Crystal & Symmetry & System & Method & Remark & Result \\
\hline
defect complex of an oxygen vacancy and an added fluorine atom near the a-HfO2/a-SiO2 heterointerface & - & a-SiO2 side of interface 1, d = 1.5 Å & DFT (r2SCAN) & one site in one model; a metastable level in HSE06; the same calculation in HSE06 missed its lab check & +1/0 CTL referenced to the VBM of amorphous HfO2 4.01 eV \\
surface formed when 6.3 Br atoms per nm² are added to clean Ge(100) with p(2×2) dimer buckling & - & recoil ejection of Br from the surface, 1.28 nm² slab at 0 K, outermost Br with 1 bond to substrate Ge, launched at 3.941 eV along the outward normal, single run & r2SCAN molecular dynamics & - & potential energy gain after 17.28 fs 0.73 eV; potential energy gain after 38.39 fs 1.64 eV; potential energy gain after 64.73 fs 2.40 eV; potential energy gain after 98.61 fs 2.90 eV; potential energy gain after 134.61 fs 3.02 eV \\
amorphous In-Ga-Zn oxide (In:Ga:Zn = 1:2:1) & - & Ga atom (bonded to 4 O; 2.93 Å from the defect) (the higher in coupling of 2 such) at an O vacancy holding one H (charge -1; as H on metal; the missing O was bonded to 2 Ga and 1 Zn; nearest metals Ga at 1.4 Å, Ga at 2.1 Å, Zn at 2.6 Å, Ga at 2.9 Å and Ga at 3.1 Å) & LAK on r2SCAN geometries & such values missed their lab check; a learned potential made the glass; it may ionize in a larger cell; metals trap two of the electrons, and in HSE06 such forms are almost never as stable as charge +1; the sign means little, as η is near 1 & C_Q (e²qQ/h) of ⁷¹Ga 11.4 MHz \\
SiH4* → SiH3* + H* step on Si-terminated t-MoSi2(112) at a (CH3)3CN precoverage of 2.4 nm⁻² & - & slab cell with a surface area of 1.65 nm² & r2SCAN+rVV10//rev-vdW-DF2 & the same calculation in rev-vdW-DF2 missed its lab check on clean surfaces' barriers & activation barrier relative to the adsorbed reactant 1.01 eV; reverse reaction barrier with respect to separately adsorbed products 2.01 eV; apparent activation energy relative to the gas-phase reactant 0.75 eV \\
non-crystalline In-Zn oxide of metal composition In:Zn = 1:3 & - & O atom (neighbours Zn at 1.84 Å (which has 4 O), Zn at 1.84 Å (4 O), In at 2.11 Å (4 O); H at 2.26 Å; 2.26 Å from the defect) at an O vacancy with one H 4.1 Å away (charge -1; as H on metal; the missing O was bonded to 1 In and 3 Zn; the metals nearest to the vacant site are In at 1.4 Å, Zn at 1.8 Å, Zn at 2.1 Å, Zn at 2.7 Å and Zn at 3.3 Å) & LAK on r2SCAN geometries & such values missed their lab check; a learned potential made the glass; it may ionize in a larger cell; metals trap two of the electrons, and in HSE06 such forms are almost never as stable as charge +1 & nuclear quadrupole coupling constant C_Q of ¹⁷O 5.60 MHz; asymmetry parameter η of the electric field gradient tensor 0.23 \\
MFM capacitor at V = 0 (film: Pca21 Hf0.5Zr0.5O2 (001), both electrodes: TiN (111) with Ti termination) & - & 8 cation planes thick, ordered alloy, rock-salt TiN strained to fit the film, abrupt single-domain model, polarization counted from cubic fluorite, with Ti in place of all the outermost cations at its top interface, polarized toward the top interface & r2SCAN+rVV10 & not checked against measurements; sensitive to spin; electrons in the film probably pin an interface's barrier; the film became distorted at an interface; the reference film became distorted at an interface & change in electron barrier height at the top interface relative to the stoichiometric interface 0.25 eV \\
HfO2 (polar orthorhombic, Pca2_1) with Sr on 3.12% of cation sites and O-site vacancies of which 1.56% of O sites are compensating and 3.12% uncompensated & - & σ = 0, single SQS configuration, Hf31SrO61 & DFT (LDA) & not checked against measurements & theoretical band gap (counting any defect levels) 1.40 eV \\
a-InGaZnO (In:Ga:Zn = 1:1:2) & - & Zn atom (bonded to 4 O; 3.30 Å from the defect) at an O vacancy holding two H (charge 0; as two H on metals; the missing O was bonded to 1 Ga and 2 Zn; nearest metals Ga at 1.9 Å, Zn at 1.9 Å, Zn at 2.1 Å, Zn at 3.1 Å and Ga at 3.3 Å) & HSE06 on r2SCAN geometries & such values missed their lab check; a learned potential made the glass; the sign means little, as η is near 1 & ⁶⁷Zn NQCC (C_Q) 12.5 MHz \\
short-circuited Hf(0001)/Pca2_1-ZrO2(001)/Hf(0001) heterostructure & - & 8-cation-layer monodomain film, sharp interfaces, hcp Hf electrodes strained to the film lattice, P referenced to cubic fluorite & LDA on r2SCAN+rVV10 geometries & the same calculation in HSE06 missed its lab check & electron injection barrier at the electrode from which the polarization points away 0.55 eV; n-type Schottky barrier with polarisation pointing towards the interface 0.40 eV; φ_Bp at the interface where P points from the electrode into the film 3.23 eV; hole injection barrier at the electrode to which the polarization points 3.38 eV \\
transfer of H from adsorbed Mo(N(CH3)2)4 to the surface, giving Mo(CH3NCH2)(N(CH3)2)3* and H*, on Mo(110) carrying 9.1 NH per nm² & - & slab cell with a surface area of 1.75 nm² & r2SCAN+rVV10//rev-vdW-DF2 & the same calculation in rev-vdW-DF2 missed its lab check on clean surfaces' barriers; the layer rearranges into a higher form than its reference, and a lower one may exist; the layer has a lower arrangement that the search missed & activation barrier relative to the adsorbed reactant 0.57 eV \\
reaction Ru(hfac)2(CO)2* → Ru(hfac)2(CO)* + CO* on Ru(0001) precovered with 0.6 hfac per nm² & - & 1.59 nm² cell, hfac: hexafluoroacetylacetonate & harmonic transition-state theory on optB88-vdW//rev-vdW-DF2 & the same calculation in rev-vdW-DF2 missed its lab check on clean surfaces' barriers; any barrier to entering the layer is left out; may be too fast, as any rise to the separated fragments isn't counted & base-10 logarithm of the reaction probability per incident gas molecule at 300 °C, if not blocked by the layer 0.0 \\
loss of one F atom from adsorbed SiHF2 to the Pt(111) surface, leaving SiHF* and F* & - & - & harmonic transition-state theory on r2SCAN+rVV10//rev-vdW-DF2 & the same calculation in rev-vdW-DF2 missed its lab check on barriers & log10 of the forward rate coefficient in s⁻¹ at 200 °C -5.1; log10 of the forward rate coefficient in s⁻¹ at 300 °C -2.0; log10 of the forward rate coefficient in s⁻¹ at 400 °C 0.2; 300 °C reverse rate constant per site at unit coverages, log10(k/s⁻¹) 10.3 \\
Si & - & Bi(Si)-Te(Si) pair, charge 0, spin 1/2, about C3v symmetry, nucleus: Si with 4 Si at 2.34 to 2.36 Å, 5.74 Å from the atom with the most spin, mean of 3 alike & DD-PBE0 on HSE06 geometries & probably depends on the cell's size & spin-up minus spin-down electron count in the atom's Voronoi cell 0.005 electrons \\
Ir(PF3)4 adsorbed on Ir(111) with an N precoverage of 3.7 nm⁻² & - & slab cell with a surface area of 1.61 nm² & rev-vdW-DF2 & an adsorbed state may be short-lived & shortest Ir-Ir bond length at the adsorbate/surface interface 2.89 Å; smallest bond length between P of the adsorbate and Ir of the surface 2.30 Å; maximum Ir-P bond length within the adsorbate 2.44 Å; maximum F-P bond length within the adsorbate 1.75 Å \\
wurtzite ZnO & P63mc & interstitial B, charge +3, no free-carrier scattering, 1e20 defects/cm³, 300 K, relaxation-time approximation & HSE06 (partly with r2SCAN force constants) + T-matrix and Boltzmann transport & the same calculation in r2SCAN missed its lab check on dopants that give free carriers; the defect's scattering is probably a little low; rough, as an atom is too loosely held to be harmonic & frequency up to which the spectral thermal conductivity integrates to 50% of κ_lat 2.5 THz; phonon mean free path Λ corresponding to a normalized cumulative thermal conductivity of 50% 23 nm \\
GaN (P63mc) with Sn on 2.78% of the N sites (1.2×10²¹ cm⁻³) & - & periodic array of neutral dopants, at the undoped r2SCAN lattice, no spin-orbit coupling & TASK on r2SCAN geometries & not checked against measurements & magnetic moment per dopant atom 1 μ_B; magnetisation projected onto the Sn atom 0.30 μ_B; moment carried by the atoms neighbouring tin 0.17 μ_B \\
C & Fd-3m, no. 227 & Ge(C)-V(C) pair, charge 0, spin 1, about D3d symmetry, nucleus: Ge with 6 C at 2.02 to 2.03 Å, part of the defect, 2.02 Å from the atom with the most spin & r2SCAN on HSE06 geometries & the isotropic part lacks core polarization & ⁷³Ge Fermi contact hyperfine interaction 49.6 MHz; b(⁷³Ge) (hyperfine tensor with A∥ = a + 2b) -0.72 MHz \\
Nb1 Si2 & P6_222, no. 180 & vacancy-assisted hafnium migration, Nb-site species + V_Nb pair, chemical-potential range cut off by elemental precipitation or spontaneous vacancies, stability against other compounds not imposed & PBEsol on r2SCAN geometries & the same calculation in r2SCAN missed its lab check; an upper bound; diffusion in real samples may be far faster & diffusion activation energy at the equilibrium vacancy concentration under Nb-rich conditions 8.67 eV; diffusion activation energy at the equilibrium vacancy concentration under Si-rich conditions 6.70 eV \\
Cu(100) (clean surface) & - & O atom (bonded to O, and to 2 Cu of the surface; one of 2 alike) of intact adsorbed O2, adsorbed at a surface density of 0.99 × 10¹⁴ per cm² & RPBE ΔSCF on r2SCAN+rVV10 geometries & not checked against measurements & O 1s BE shift from O with 2 bonded H neighbors in H2O vapor (WF of the adsorbate-free surface added) -5.04 eV \\
reaction [GaBr(H2O)5]²⁺(aq) + Br⁻(aq) ⇌ [GaBr2(H2O)4]⁺(aq) + H2O & - & - & PBE0-D3(BJ)/SMD//B3LYP-D4 with no outer waters & the same calculation in ωB97M-V/SMD missed its lab check; the method's mean absolute error on like measurements is 10.0 log units & log10 K_assoc at T = 25 °C 8.0 \\
non-crystalline In-Ga oxide of metal composition In:Ga = 2:1 & - & In atom (neighbours O at 2.07, 2.09, 2.16, 2.23, 2.37 and 2.55 Å; nearest metal Ga at 3.20 Å; 3.06 Å from the defect) at interstitial H (charge +1; as a hydroxyl; nearest metals In at 2.5 Å, In at 2.5 Å, In at 2.8 Å, In at 3.0 Å and In at 3.1 Å) & r2SCAN ΔSCF & not checked against measurements; a learned potential made the glass; without the cell's charged background, about 0.2 eV higher per unit of positive charge & In 3d chemical shift in binding energy, referenced to the average of all In sites in the defect-free film 0.34 eV \\
a-InGaZnO (In:Ga:Zn = 2:1:1) & - & Ga atom (with a share of the trapped electrons; neighbours O at 1.85, 1.90 and 1.94 Å; nearest metal In at 2.61 Å; 1.68 Å from the defect) at an O vacancy (charge 0; the missing O was bonded to 1 In and 2 Ga; nearest metals In at 1.6 Å, Ga at 1.7 Å, Ga at 2.2 Å, Zn at 3.4 Å and Zn at 3.5 Å) & DFT (r2SCAN) & such values missed their lab check; a learned potential made the glass & C_Q (e²qQ/h) of ⁷¹Ga -20.6 MHz; asymmetry parameter η of the electric field gradient tensor 0.61 \\
bare amorphous Al2O3 & - & C atom (bonded to 3 H and In; one of 2 alike) of intact adsorbed InMe3, coverage 0.90 per nm² & r2SCAN ΔSCF on r2SCAN+rVV10 geometries & not checked against measurements; one small patch, and a learned potential made the glass; partly dissociated, with a bond stretched by over 18%; at best metastable, as a reacted form is lower & C 1s core-level shift relative to C bonded to 3 H and In in gas-phase InMe3 0.22 eV; initial-state part of the C 1s shift relative to C bonded to 3 H and In in gaseous InMe3 1.02 eV; core-hole screening contribution to the carbon 1s shift relative to C bonded to 3 H and In in gaseous InMe3 -0.80 eV \\
Si3≡Si• dangling bond near the SiO2/Si(001) interface & - & 0.7 Å into the Si from interface 2, total charge +1, reaction: Si-H → bare Si + H in a nearby bond & hybrid DFT (HSE06) & one path at one site in one model; the products have a lower arrangement; this method missed its lab check & energy of the final state relative to the neutral passivated site alone and a hole at the valence-band edge of Si 1.82 eV \\
Ge dangling bond with three Ge back-bonds in the presence of added SH, near the Al2O3/Ge(001) interface & - & d = 0.5 Å into Ge, interface 2: lower Ge(001)/Al2O3 & HISS & one site in one model; shallow levels aren't counted; a lower structure may be missing & defect charge stable across the Ge bandgap 0.00 e \\
non-crystalline In-Zn oxide of metal composition In:Zn = 1:5 & - & Zn atom (bonded to 4 O; to 5 O without the defect; 2.47 Å from the defect) at interstitial H (charge -1; as a hydroxyl; nearest metals Zn at 2.3 Å, Zn at 2.3 Å, Zn at 2.5 Å, Zn at 2.5 Å and In at 2.6 Å) & DFT (r2SCAN) & not checked against measurements; a learned potential made the glass; it may ionize in a larger cell; metals trap two of the electrons, and in HSE06 such forms are almost never as stable as charge +1; without the cell's charged background, about 0.2 eV higher per unit of positive charge; with the core hole its sign may differ & initial-state Zn 1s core-level binding energy shift relative to the Zn average in the defect-free film 0.16 eV; initial-state chemical shift of the Zn 1s XPS binding energy from the same atom's defect-free value 0.10 eV \\
wet chemical oxidation of the Ga-P bond in GaP (cluster model Ga(OH)2(H2O)-PH2) by HO2⁻ in water & - & 3 additional explicit water molecules, 1 M etchant, stepwise oxidation & ωB97M-V/SMD//B3LYP-D4 & this method missed its lab check; probably too high, as this functional overestimates saddles with a long O-O bond; includes the metal's uptake of water; the metal may hold too few waters & electronic energy of the first transition state relative to the separated reactants (P-O forms, O-O breaks and 2 H transfers) 8.1 kJ/mol \\
AlSb (F-43m) with Be on 3.12% of the Al sites (5.4×10²⁰ cm⁻³) & - & periodic array of neutral dopants, at the undoped r2SCAN+rVV10 lattice, no spin-orbit coupling & LAK on r2SCAN geometries & not checked against measurements & energy shift of the top of the valence band on doping, with the cores of the host atoms lined up 0.076 eV; band-unfolding weight of the VBM state 99 %; Be character of the VBM 0.7 %; doping-induced conduction band edge shift (aligned at the host cores) 0.054 eV; spectral weight P_Km(k) of the conduction band edge state 99 %; beryllium character of the conduction band edge 0.5 % \\
non-crystalline In-Zn oxide of metal composition In:Zn = 2:1 & - & O atom (bonded to 2 In and 2 Zn; 3.44 Å from the defect) at an O vacancy holding one H (charge +1; as H on metal; the missing O was bonded to 3 In; nearest metals In at 2.1 Å, In at 2.2 Å, In at 2.5 Å, Zn at 3.1 Å and Zn at 3.1 Å) & LAK on r2SCAN geometries & such values missed their lab check; a learned potential made the glass; the sign means little, as η is near 1 & nuclear quadrupole coupling constant C_Q of ¹⁷O -1.72 MHz \\
reaction of SnH(CH3)3 with H2 to form SnH2(CH3)2 and CH4 in the gas phase & - & - & transition-state theory with Eckart tunneling on ωB97M-V//ωB97X-D3(BJ) & this method missed its lab check on rates & log₁₀[k_∞(100 °C)/(cm³ molec⁻¹ s⁻¹)] -48.4; log₁₀[k_∞(200 °C)/(cm³ molec⁻¹ s⁻¹)] -41.5; log₁₀[k_∞(300 °C)/(cm³ molec⁻¹ s⁻¹)] -36.5; log₁₀[k_∞(400 °C)/(cm³ molec⁻¹ s⁻¹)] -32.9 \\
a-InGaZnO (In:Ga:Zn = 2:1:3) & - & O atom (neighbours Zn at 1.94 Å (which has 4 O), Ga at 2.01 Å (5 O), Zn at 2.12 Å (4 O), In at 2.33 Å (6 O); 3.14 Å from the defect) at an O vacancy (charge +2; the missing O was bonded to 2 Ga and 2 Zn; nearest metals Ga at 1.9 Å, Zn at 2.4 Å, Ga at 2.4 Å, Zn at 2.5 Å and Zn at 3.6 Å), broadening of 1 eV, energy axis shifted so the ZnO peak matches experiment & r2SCAN with a full core hole & such values missed their lab check; a learned potential made the glass; includes a lasting rearrangement of the glass & oxygen K-edge photoabsorption onset (defined by σ reaching 0.25 Mb) 531.84 eV; spectral centroid E_c of the oxygen K-edge absorption in the range 528 to 548 eV 538.30 eV; O K-edge XANES peak energy (peak 1 of 3) 533.5 eV; O K-edge XAS peak position (peak 2 of 3) 536.0 eV; energy position of peak 3 of 3 in the O K-edge absorption spectrum 544.2 eV \\
low quartz (SiO2) & - & C(O)-Zr(Si) pair, charge +1, spin 1/2, about C1 symmetry, nucleus: O with 2 Si at 1.60 to 1.61 Å, 3.12 Å from the atom with the most spin & hybrid DFT (HSE06) & a lower, rearranged state exists & a_iso(¹⁷O) -4.58 MHz; anisotropic part b of the ¹⁷O hyperfine interaction (A∥ = a_iso + 2b) -1.06 MHz; e²qQ/h for ¹⁷O -5.32 MHz; η_Q 0.18; spin-up minus spin-down electron count in the atom's Voronoi cell 0.009 electrons; site-projected net spin of s character (PAW sphere) 0.001 electrons \\